At the HSEsol level, orthorhombic CdBa2S3 (Immm) shows a calculated minimum direct energy gap of 2.783 eV.